DFT results

In₀.₄₃₇₅Ga₀.₅₆₂₅As₀.₇₅Sb₀.₂₅/In₀.₈₇₅Al₀.₀₆₂₅Ga₀.₀₆₂₅As interface, (001) orientation, at the in-plane lattice constant of InP; HSE06 + spin-orbit coupling; electron barrier from the first layer into the second: -0.199 eV; hole barrier from the first layer into the second: 0.245 eV; calculated first layer's gap: 0.437 eV; calculated second layer's gap: 0.483 eV
film of CoSi on GaP (110); r2SCAN with HSE06 band edges (remark: this method failed a lab check: a barrier's change between two contacts on one III–V crystal; this method failed a lab check: a barrier's change between two nitrides or other such compounds on Si or Ge); electron barrier: 1.28 eV; hole barrier: 0.95 eV
cubic ZnS (100)/tetragonal ZrO₂ (100) stack; r2SCAN+rVV10; work of separation: 1.21 J/m²; shortest distance across: 1.94 Å; interface dipole: 1.30 eV
Imma NiFe2O4(011) [spinel (111)] on P63/mmc Al5C3N(0001); r2SCAN+rVV10 with HSE06 band edges; valence offset (film less substrate): -0.96 eV; conduction offset (film less substrate): -0.75 eV
CuZn (110)–PbWO₄ (001) interface; r2SCAN+rVV10; spacing: 2.46 Å
cubic Gd₂O₃ (110)/cubic InP (110) interface; r2SCAN+rVV10 with HSE06 band edges (remark: 4f levels left out); valence offset (film less substrate): -1.89 eV; conduction offset (film less substrate): 2.12 eV
Pb(111) on In2O3(110) (bixbyite structure); r2SCAN+rVV10 with HSE06 band edges; electron barrier: -0.23 eV
Sb(0001) on HfO2(100) (polar orthorhombic hafnia structure); r2SCAN+rVV10 (remark: this method failed a lab check: a work of adhesion's change between two substrates); work of separation: 0.42 J/m²; work of adhesion (at most twice the metal's surface energy): 0.42 J/m²; contact angle: 67 degrees
a-Hf₀.₉Si₀.₁O₁.₄₅N₀.₃₆/ML WS₂ insulator-semiconductor interface; r2SCAN (remark: a learned potential made the glass; this method failed its lab check); insulator density: 8.621 g/cm³; insulator's optical permittivity: 4.450
orthorhombic ScAlN₂ (010) [wurtzite (10-10)]/monoclinic HfZrO₄ (001) [ferroelectric hafnia (100)] stack; r2SCAN+rVV10; work of separation: 2.15 J/m²; shortest distance across: 2.05 Å; interface dipole: -2.19 eV
cubic HoTl (111)/hexagonal Tm (0001) stack; r2SCAN+rVV10; work of separation: 2.19 J/m²; shortest distance across: 2.94 Å; contact potential: 0.74 eV
film of RhPb₂ on GaSb (110); r2SCAN; interface energy: 0.42 J/m²